We ran transition-state theory on rev-vdW-DF2//r2SCAN+rVV10 (no better than guessing on published processes) on the initial uptake of tricarbonyl(2,3-dimethylbutadiene)ruthenium after the inhibitor butanal (100 Pa; a layer with a one-molecule gap in each cell wherever it stays) on bare TiN(100) versus amorphous Si3N4 with 4.3 NH2 and 4.3 NH per nm² (precursor at 10 Pa) (remark: this method missed its lab check on sticking probabilities; first steps on ideal surfaces, not a film's selectivity; one patch of a glass that a learned potential made; the limits are for a further step that takes 1 s or no time; the slab has a lower form; this approach missed its lab check on selectivity; uptake on TiN(100) is rough) and found that its lower limit of log10 of the uptake rate on TiN(100) over that on Si3N4 (150 °C) is -21.3, its lower limit of log10 of the uptake rate on TiN(100) over that on Si3N4 (250 °C) is -20.3, its lower limit of log10 of the uptake rate on TiN(100) over that on Si3N4 (350 °C) is -19.6, its upper limit of log10 of the uptake rate on TiN(100) over that on Si3N4 (150 °C) is -11.2, its upper limit of log10 of the uptake rate on TiN(100) over that on Si3N4 (250 °C) is -9.5 and its upper limit of log10 of the uptake rate on TiN(100) over that on Si3N4 (350 °C) is -8.4.